| Compound | Space group | Method | Remark | Lowest optical-branch frequency at the BZ center (negative for an imaginary mode) [cm-1] |
|---|---|---|---|---|
| AlGa₂PAs₂ | Imm2 | PBEsol | - | 71.38 |
| Co₄Ir | I4/m | PBEsol | - | 157.2 |
| FeCuCa₂O₃Se | P4/nmm | r2SCAN | - | 26.86 |
| AlAuScLi | F4̄3m | PET-OMat-S (machine-learned potential) | - | 167.2 |
| TlCdCsCl₆ | P312 | PBEsol | - | 41.21 |
| GaCuIrV | F4̄3m | PBEsol | - | 108.9 |
| Ag5Cu3 | I4mm | EAM (force field) | - | 86.04 |
| MgCs₂I₄ | I4/mmm | PBEsol | - | 32.54 |
| HgB₂C₈N₈ | P3̄m1 | MACE-MPA-0+D3(BJ) (machine-learned potential) | - | -65.84 |
| KICl2 | P63/mmc | SevenNet-0 (machine-learned potential) | doubtful: it relaxed to a cell whose proportions differ from the given one's by over 8% | 13.85 |
| TiCrSiN | R3m | PET-OMat-S (machine-learned potential) | - | 124.1 |
| TiZrN | C2/m | PET-OMat-S (machine-learned potential) | - | 150.1 |
| AlIr₃V₂ | P4/mmm | SevenNet-0 (machine-learned potential) | - | 61.57 |
| PdTa₂ | P4/nmm | EAM (force field) | - | 71.91 |
| Cd₃BeS₂Te₂ | R3m | PBEsol | - | 23.28 |
| CuBaBSe₃ | C2/m | PBEsol | - | -39.35 |